NiBiON in P4/nmm, tetragonal by DFT (r2SCAN) → states at Fermi level with spin-orbit coupling 0.22 per eV per atom
C₂₄H₁₆HgMn₂N₄S₆Sb₂ in P1̄, triclinic by r2SCAN+rVV10 → largest spin moment within a sphere 4.14 μB
Cs2RbNpBr6 in P21/c by r2SCAN+U → volume 43.8 Å³ per atom
intermetallic TiRuAl in Cmcm, orthorhombic by DFT (r2SCAN) → wavelength (dip in reflectance) 450 nm, reflectance (dip in reflectance) 48 %
Pb₂Ca₆NH in Fm3̄m, cubic by DFT (r2SCAN) → field gradient Vzz (H) 0.00 ×10²¹ V/m²
NdSe2 in P4/nmm by DFT (r2SCAN) → volume 24.8 Å³ per atom
cesium europium tungsten oxide CsEuW₂O₈ in C2/c, monoclinic by hybrid DFT (HSE06) → calculated band gap 2.98 eV
Zr13Fe2 in P-1 by DFT (r2SCAN) → net magnetic moment 0.00 μB per atom
cesium potassium neptunium oxide Cs₂KNpO₅ in Immm, orthorhombic by DFT (r2SCAN) → mean Bader basin volume (Cs) 34.3 Å³, mean Bader basin volume (K) 22.1 Å³, mean Bader basin volume (Np) 13.1 Å³, mean Bader basin volume (O) 16.7 Å³
RbCs₂SeF in P4/mmm, tetragonal by hybrid DFT (HSE06) → calculated band gap 2.76 eV
SnTe2 in Ibam by r2SCAN+rVV10 → distance to the next valence band 0.00 eV
strontium protactinium niobium oxide SrPaNbO₆ in P3̄1c, trigonal by r2SCAN shifted to the HSE06 gap → refractive index at 589 nm (across c) 2.10, refractive index at 589 nm (along c) 1.89